First-principles data

single-layer HfSe2 stacked on polar single-layer In2Te3 with the α-In2Se3 structure, 2×2 on √3×√3 cells, rotated by 30°, the polar layer strained to fit by r2SCAN+rVV10 (remark: not checked against measurements) -> biaxial strain of the α-In2Se3-type In2Te3 layer 0.09 %, magnitude of the electrostatic potential step across a lone α-In2Se3-type In2Te3 layer on this lattice 1.004 V, ε_biax(HfSe2 layer) 0.00 %